vdW-DF-cx run on vacancy-ordered double perovskite potassium hexachloropalladate(IV) finished: energy of formation = -1.35 eV/atom; vs experiment: formation enthalpy -1187 kJ/mol, or -1.367 eV/atom (single crystal, 298 K)